Calculated properties

With transition-state theory on r²SCAN+rVV10, we obtain for the reaction Ru(EtCp)2 → C14H17Ru* + H* (by C-H scission; Ru(EtCp)2 = bis(ethylcyclopentadienyl)ruthenium) at a full inhibitor layer of (dimethylamino)dimethyl(octyl)silane (bound by SiMe2(nOct)(NMe2) → SiC12H28N* + ½ H2; 1.3 per nm²) on bare Cu(111) surface (in-plane cell area 1.48 nm², pressure of the gas 10 Pa) (remark: not checked against measurements; an unconfirmed saddle; assumes that the H is carried off; the inhibitors move aside, over an unknown barrier; with estimated vibrations) a log10 of the net rate per site in s⁻¹ at 150 °C, ignoring competing reactions of -11.2, a log10 of the net rate per site in s⁻¹ at 250 °C, ignoring competing reactions of -9.1 and a log10 of the net rate per site in s⁻¹ at 350 °C, ignoring competing reactions of -7.7. With transition-state theory on optB88-vdW//r²SCAN+rVV10, we obtain for the reaction Hf(NMe2)4 → Hf(NMe2)3* + NMe2* (Hf(NMe2)4 = tetrakis(dimethylamido)hafnium) at a full inhibitor layer of pyridine (bound by pyridine → C5H4N* + ½ H2; 4.2 per nm²) on bare Pt(111) surface (in-plane cell area 1.67 nm², pressure of the gas 10 Pa) (remark: not checked against measurements; from a constrained structure, not a true saddle; the final products' energy is unknown; with estimated vibrations) a log10 of the net rate per site in s⁻¹ at 150 °C, ignoring competing reactions of -39.0, a log10 of the net rate per site in s⁻¹ at 250 °C, ignoring competing reactions of -33.0 and a log10 of the net rate per site in s⁻¹ at 350 °C, ignoring competing reactions of -28.9. With transition-state theory on rev-vdW-DF2//r²SCAN+rVV10, we obtain for the reaction O-H* + Hf(OiPr)4 → O-Hf(OiPr)3* + iPrOH (Hf(OiPr)4 = tetraisopropoxohafnium) at a full inhibitor layer of (dimethylamino)trimethylsilane (bound by SiMe3(NMe2) + H* → SiC3H9* + C2H7N; 2.5 per nm²), less one molecule per cell, on a-HfO₂ slab with 6.7 surface OH per nm² (in-plane cell area 1.19 nm², pressure of the gas 10 Pa) (remark: not checked against measurements; one patch of a glass that a learned potential made; with estimated vibrations) a log10 of the net rate per site in s⁻¹ at 150 °C, ignoring competing reactions of 1.8, a log10 of the net rate per site in s⁻¹ at 250 °C, ignoring competing reactions of 0.1 and a log10 of the net rate per site in s⁻¹ at 350 °C, ignoring competing reactions of -1.0. With transition-state theory on optB88-vdW//r²SCAN+rVV10, we obtain for the reaction CoCp(CO)2 → Co(C5H5)(CO)* + CO* (CoCp(CO)2 = dicarbonyl(cyclopentadienyl)cobalt) at a full inhibitor layer of acetylacetone (enol) (bound by Hacac → C5H7O2* + ½ H2; 2.7 per nm²), less one molecule per cell, on bare Co(0001) surface (in-plane cell area 1.47 nm², pressure of the gas 10 Pa) (remark: not checked against measurements; a structure isn't fully relaxed; from a constrained structure, not a true saddle; the product can fall back, so it assumes a further step that takes 1 s; with estimated vibrations) a log10 of the net rate per site in s⁻¹ at 150 °C, ignoring competing reactions of -2.6, a log10 of the net rate per site in s⁻¹ at 250 °C, ignoring competing reactions of -2.1 and a log10 of the net rate per site in s⁻¹ at 350 °C, ignoring competing reactions of -1.7. Calculations on the reaction O-H* + AlHMe2 → O-AlHMe* + CH4 (AlHMe2 = hydridodimethylaluminium) on a-SiO₂ slab with 4.1 surface OH per nm² (in-plane cell area 1.45 nm², pressure of the gas 10 Pa) with transition-state theory on rev-vdW-DF2//r²SCAN+rVV10 (remark: this method missed its lab check on sticking probabilities; one patch of a glass that a learned potential made; the slab has a lower form) yield a log10 of the net rate per site in s⁻¹ at 150 °C, ignoring competing reactions of 4.5, a log10 of the net rate per site in s⁻¹ at 250 °C, ignoring competing reactions of 4.5, a log10 of the net rate per site in s⁻¹ at 350 °C, ignoring competing reactions of 4.4 and a log10 of the net rate per site in s⁻¹ at 450 °C, ignoring competing reactions of 4.3. With transition-state theory on optB88-vdW//r²SCAN+rVV10, we obtain for the reaction [C6H12BO2]* + MoO2Cl2 → Cl* + [C6H12BO2]MoO2Cl* at a full inhibitor layer of pinacolborane (bound by HBpin → BC6H12O2* + ½ H2; 2.6 per nm²) on bare Mo(110) surface (in-plane cell area 1.54 nm², pressure of the gas 10 Pa) (remark: not checked against measurements; from a constrained structure, not a true saddle; its electronic state is in doubt; the adsorbed precursor is ionized, so this holds only at about one per cell; the top may be a constrained point on the way into the layer; with estimated vibrations) a log10 of the net rate per site in s⁻¹ at 250 °C, ignoring competing reactions of -4.2, a log10 of the net rate per site in s⁻¹ at 400 °C, ignoring competing reactions of -3.4 and a log10 of the net rate per site in s⁻¹ at 550 °C, ignoring competing reactions of -2.8. With transition-state theory on ωB97M-V//r²SCAN+rVV10, we obtain for the reaction Ge-H* + HfCp(NMe2)3 → Ge-Hf(C5H5)(NMe2)2* + HNMe2 (HfCp(NMe2)3 = (cyclopentadienyl)tris(dimethylamido)hafnium) on dimerized (100) face of Si₀.₅Ge₀.₅ (2×1 reconstruction, every dimer atom singly H-terminated) (in-plane cell area 1.22 nm², pressure of the gas 10 Pa) (remark: r2SCAN+rVV10 missed its lab check on sticking probabilities; one random arrangement of the alloy) a log10 of the net rate per site in s⁻¹ at 150 °C, ignoring competing reactions of 0.5, a log10 of the net rate per site in s⁻¹ at 250 °C, ignoring competing reactions of -0.1, a log10 of the net rate per site in s⁻¹ at 350 °C, ignoring competing reactions of -0.5 and a log10 of the net rate per site in s⁻¹ at 450 °C, ignoring competing reactions of -0.7. With transition-state theory on r²SCAN+rVV10, we obtain for the reaction WF6 → WF5* + F* at a full inhibitor layer of bis(dimethylamino)dimethylsilane (bound by SiMe2(NMe2)2 → SiC4H12N* + C2H6N*; 1.3 per nm²) on bare W(110) surface (in-plane cell area 1.48 nm², pressure of the gas 10 Pa) (remark: not checked against measurements; from a constrained structure, not a true saddle; other bonds change too; the inhibitors move aside, over an unknown barrier; the top may be a constrained point on the way into the layer; with estimated vibrations) a log10 of the net rate per site in s⁻¹ at 250 °C, ignoring competing reactions of -3.7, a log10 of the net rate per site in s⁻¹ at 400 °C, ignoring competing reactions of -2.8 and a log10 of the net rate per site in s⁻¹ at 550 °C, ignoring competing reactions of -2.1. With transition-state theory on rev-vdW-DF2//r²SCAN+rVV10, we obtain for the reaction O-H* + AlMe2(OiPr) → O-AlMe2* + iPrOH (AlMe2(OiPr) = isopropoxodimethylaluminium) at a full inhibitor layer of aniline (bound by aniline + OH* → C6H6N* + H2O; 4.5 per nm²), less one molecule per cell, on a-Al₂O₃ slab with 7.2 surface OH per nm² (in-plane cell area 1.11 nm², pressure of the gas 10 Pa) (remark: not checked against measurements; from a constrained structure, not a true saddle; one patch of a glass that a learned potential made; the slab has a lower form; the top may be a constrained point on the way into the layer; with estimated vibrations) a log10 of the net rate per site in s⁻¹ at 150 °C, ignoring competing reactions of -11.9, a log10 of the net rate per site in s⁻¹ at 250 °C, ignoring competing reactions of -10.8 and a log10 of the net rate per site in s⁻¹ at 350 °C, ignoring competing reactions of -10.0. With transition-state theory on r²SCAN+rVV10, we obtain for the reaction N-H* + Mo(PhEt)2 → N-Mo(PhEt)(PhEt·H)* (Mo(PhEt)2 = bis(ethylbenzene)molybdenum) on amorphous Si₂N₂O functionalized with NH₂ at 1.7/nm², OH at 3.4/nm² and NH at 3.4/nm² (in-plane cell area 1.18 nm², pressure of the gas 10 Pa) (remark: this method missed its lab check on sticking probabilities; a lower path may exist; crowded by its periodic images; its edge-sharing tetrahedra may be unusually reactive; one patch of a glass that a learned potential made; the product can fall back, so it assumes a further step that takes 1 s; the slab has a lower form; with estimated vibrations) a log10 of the net rate per site in s⁻¹ at 150 °C, ignoring competing reactions of -24.8, a log10 of the net rate per site in s⁻¹ at 250 °C, ignoring competing reactions of -22.9, a log10 of the net rate per site in s⁻¹ at 350 °C, ignoring competing reactions of -21.6 and a log10 of the net rate per site in s⁻¹ at 450 °C, ignoring competing reactions of -20.7. Calculations on the reaction HfCp(NMe2)3 → C11H22HfN3* + H* (by C-H scission; HfCp(NMe2)3 = (cyclopentadienyl)tris(dimethylamido)hafnium) at a full inhibitor layer of butyltrihydroxysilane (bound by Si(nBu)(OH)3 → SiC4H11O3* + ½ H2; 5.1 per nm²), less one molecule per cell, on bare Ru(0001) surface (in-plane cell area 1.57 nm², pressure of the gas 10 Pa) with transition-state theory on rev-vdW-DF2//r²SCAN+rVV10 (remark: not checked against measurements; a higher saddle may lie on the way; a product has no bond to the surface, and might desorb; an unconfirmed saddle; assumes that the H is carried off; the reference layer relaxed to a lower form; with estimated vibrations) yield a log10 of the net rate per site in s⁻¹ at 150 °C, ignoring competing reactions of -34.2, a log10 of the net rate per site in s⁻¹ at 250 °C, ignoring competing reactions of -29.0 and a log10 of the net rate per site in s⁻¹ at 350 °C, ignoring competing reactions of -25.4. Calculations on the reaction O-[C6H11]* + Ru(EtCp)2 → O-Ru(EtCp)* + [C6H11]EtCp* (Ru(EtCp)2 = bis(ethylcyclopentadienyl)ruthenium) at a full inhibitor layer of 3-hexyne (bound by hexyne + H* → C6H11*; 2.8 per nm²), less one molecule per cell, on OH-covered wurtzite CoO(0001) (5.7 bridging OH/nm²) as a model for the native oxide on Co (in-plane cell area 1.40 nm², pressure of the gas 10 Pa) with transition-state theory on HSE06-D3(BJ)//r²SCAN+rVV10 (remark: not checked against measurements; a higher saddle may lie on the way; an unconfirmed saddle; the product can fall back, so it assumes a further step that takes 1 s; with estimated vibrations) yield a log10 of the net rate per site in s⁻¹ at 150 °C, ignoring competing reactions of -35.6, a log10 of the net rate per site in s⁻¹ at 250 °C, ignoring competing reactions of -29.3 and a log10 of the net rate per site in s⁻¹ at 350 °C, ignoring competing reactions of -26.3.